Simulation summary

According to r2SCAN+rVV10, the (001) surface of Th2Sn5N2 [I4/mmm] has a WF of 4.36 eV.
According to r2SCAN, the (22-43) Fe8Sn surface [R-3, #148] has a WF of 3.84 eV.
According to r2SCAN, the (11-22) Sc2Ru3Si surface [P6_3/mmc, #194] has a WF of 3.86 eV.
At the r2SCAN level, the (110) surface of In8SnO8 [Fm-3m] shows a WF of 4.48 eV.
At the r2SCAN level, the (10-11) Co4Sn3Sb6S3 surface [R-3, #148] (spin-unpolarized) shows a WF of 4.69 eV.
At the r2SCAN level, the (211) Dy2IrAu surface [Fm-3m, #225] shows a WF of 3.23 eV.
According to PBEsol, the (001) surface of Rb2Zn2P2Cl [I4/mmm] has a WF of 5.51 eV.
At the r2SCAN level, the (121) CeMnO3 perovskite surface [Pnma, #62] shows a WF of 3.98 eV.
According to r2SCAN, the (011) CoNiB surface [Fmmm, #69] has a WF of 4.66 eV.
According to r2SCAN, the (112) Ta3Re surface [Immm, #71] has a WF of 4.73 eV.
At the r2SCAN level, the (100) LaGa6 surface [P4/mmm, #123] shows a WF of 3.87 eV.
At the r2SCAN level, the (11-20) Mo2AlSi3 surface [P3_112, #151] shows a WF of 4.39 eV.
According to LDA, the (111) surface of Mg5In2Ga [I4/mcm] has a WF of 4.00 eV.
According to r2SCAN, the (10-10) Pt7Al3O6 surface [P-3m1, #164] has a WF of 5.25 eV.
At the r2SCAN level, the (01-11) Pt2AlO2 surface [P-3m1, #164] shows a WF of 5.09 eV.
At the r2SCAN level, the (001) surface of Hf2TiN3 [I4/mmm] shows a WF of 2.15 eV.
According to r2SCAN, the (10-1) FeSi3 surface [P2_1/m, #11] (spin-unpolarized) has a WF of 4.62 eV.
According to r2SCAN+rVV10, the (010) PaPo2Te3 surface [Cmcm, #63] has a WF of 4.60 eV.
At the r2SCAN level, the (10-10) Tc5Si3 surface [P6_3/mcm, #193] shows a WF of 4.92 eV.
According to r2SCAN, the (001) Li3Mn3Sn2 surface [C2/m, #12] has a WF of 2.67 eV.
According to r2SCAN, the (170) Ta5W4B2 surface [Cmmm, #65] has a WF of 4.56 eV.
According to r2SCAN, the (01-11) Li5Al4 surface [P-3m1, #164] has a WF of 3.14 eV.
At the r2SCAN level, the (20-21) NiAs-type platinum monobismuthide surface [P6_3/mmc, #194] shows a WF of 4.43 eV.
According to r2SCAN, the (20-21) surface of CrTc2C2 [P63/mmc] (no spin) has a WF of 4.82 eV.